DFT results

BaSrCaMgCd2Sb2As2 (Cm) (1 + 1 superlattice) was studied in HLE16, where its hole mass (harmonic mean over directions) equals 0.285 m_e. orthorhombic Ge1 O1 Pt1 (Pca21, #29) was studied in r2SCAN meta-GGA (remark: doubtful), where its hole mass (harmonic mean over directions) equals 1.597 m_e. orthorhombic Cl4 Li2 Mn1 (Cmmm, #65) was studied in DFT (PBEsol) (remark: doubtful), where its hole mass (harmonic mean over directions) equals 1.946 m_e. Cs2CaMgSb2 (P-4m2) was studied in HSE06 hybrid DFT, where its hole mass (harmonic mean over directions) equals 0.778 m_e. Ir2Sn2SeS (Pc) (2 + 2 superlattice) was studied in AM05 (remark: doubtful), where its hole mass (harmonic mean over directions) equals 0.346 m_e. Within r2SCAN-L, monoclinic ordered Cs0.75Rb0.25SnSb (Cm, #8) is found to have a hole mass (harmonic mean over directions) of 0.286 m_e. cubic Fe1 Hf1 Zn4 (F-43m, #216) was studied in r2SCAN+SOC, where its hole mass (harmonic mean over directions) equals 0.361 m_e. tetragonal As1 B2 P1 (P-4m2, #115) (periodic 2/2 multilayer) was studied in DFT-LDA, where its hole mass (harmonic mean over directions) equals 0.257 m_e and its median energy of the optical transitions equals 5.806 eV. monoclinic Cd4 Mg2 S4 Se1 Te1 (Cm, #8) was studied in r2SCAN meta-GGA, where its hole mass (harmonic mean over directions) equals 0.447 m_e. Within DFT (PBEsol), monoclinic Hg2 Mg1 S1 Se4 Te1 Zn3 (Cm, #8) (periodic 2/2 multilayer) is found to have a hole mass (harmonic mean over directions) of 0.157 m_e. monoclinic Pt2 S2 Se6 Sn1 Zr1 (Pm, #6) (periodic 1/1 multilayer) was studied in optB88-vdW, where its hole mass (harmonic mean over directions) equals 0.565 m_e. rhombohedral Cs1 Cu3 K1 P2 Rb1 (R-3m, #166) (periodic 2/2 multilayer) was studied in DFT (PBEsol), where its hole mass (harmonic mean over directions) equals 1.075 m_e, its shear modulus (Hill average) equals 9.63 GPa, its Young's modulus (Hill average) equals 25.74 GPa, its elastic constant C11 equals 40.43 GPa, its elastic constant C12 equals 13.96 GPa and its elastic constant C13 equals 20.37 GPa.